Task: estimate the r²SCAN result for rubidium peroxide (Rb$_2$O$_2$) (No. 71).
Answer: ε$_∞$ (r2SCAN) 2.59

Task: estimate the r²SCAN result for TaSbO$_4$ (No. 141).
Answer: ε$_∞$ (r2SCAN) 5.30